Simulation summary

gaseous MoF5(NHMe), name: pentafluoro(methylamido)molybdenum by ωB97X-D3(BJ) → maximum bond angle θ(F-Mo-N) 168 deg
gaseous MoF4(NH2)⁻, triplet, anion of: amidotetrafluoromolybdenum by ωB97X-D3(BJ) → maximum bond angle θ(F-Mo-N) 118 deg